{"compound": "hydroxylated α-cristobalite SiO2(101) (single silanols, 4.9 OH/nm²)", "system": "reaction Y-O-H* + Sn(NMe2)4 → Y-O-Sn(NMe2)3* + HNMe2 (next cycle's ligand exchange; following O-H* + YCp3 → O-Y(C5H5)2* + CpH and then O-Y(C5H5)2* + H2O → O-Y(C5H5)(OH)* + CpH and then O-Y(C5H5)(OH)* + H2O → O-Y(OH)2* + CpH; the grafted Y is bonded to three O and one OH of the surface), periodic cell with a 1.63 nm² cross section", "method": "HSE06-D3(BJ)//r2SCAN+rVV10", "remark": "r2SCAN+rVV10 missed its lab check on barriers; a barrierless path may exist; a surface group had already gained or lost an atom, unlike in the equation; the starting fragment isn't quite the equation's", "Ea (from the adsorbed state) [eV]": 0.35, "ΔE‡ relative to separated reactants [eV]": -1.36, "back-reaction barrier from the surface-bound products [eV]": 1.13, "overall activation energy (maximum energy increase from any state to any later state, including desorption) [eV]": 0.98}
{"compound": "clean β-Si3N4(0001) surface", "system": "C atom (in C6H17N2Si; bonded to 3 H and Si) of reacted SiMe2(NMe2)2 (split into C6H17N2Si (on N and Si) and H (on N)), surface coverage 0.67 nm⁻²", "method": "PBEsol ΔSCF on r2SCAN+rVV10 geometries", "remark": "its lab check passed, but had no case like this; the surface is metastable, as it has a lower form; other products may be lower", "C 1s core ionization energy (relative to the vacuum level of the surface with no adsorbate, calibrated using one experimental peak) [eV]": 290.02}